First-principles data

According to PBEsol, random substitution of rhodium by silver in metallic rhodium (Rh) (No. 225) (concentration of 2.9 per 100 host sites) has a typical nearest-neighbour Ag–Ag separation of 4.18 Å, a typical separation of Ag from its nearest Rh neighbour of 2.70 Å and a typical nearest-neighbour Rh–Rh separation of 2.65 Å.